Simulation summary

compound & symmetry & method & result \\
\hline
Ca$_2$Os$_2$Ge$_2$C & C2/m & r2SCAN & Os 5d electron count per atom (filled states) 7.1; occupied Os 5d band centre relative to E$_F$ -3.03 eV; Ge 4s electron count per atom (filled states) 1.5; occupied Ge 4s band centre relative to E$_F$ -9.08 eV; Ge 4p electron count per atom (filled states) 3.2; occupied Ge 4p band centre relative to E$_F$ -3.32 eV \\
K$_2$ThSnTe$_4$ & P2/m & r2SCAN+rVV10 & energy above the convex hull 12 meV per atom; cohesive energy 3.87 eV per atom; density 5.27 g/cm³; formation energy with SOC -1.155 eV per atom \\
CaSc$_4$Pd$_5$ & P4/mmm & r2SCAN & mean atomic volume 19 Å^3/atom \\
Sc$_2$IrIn$_8$ & P4/mmm & r2SCAN & mean atomic volume 22 Å^3/atom \\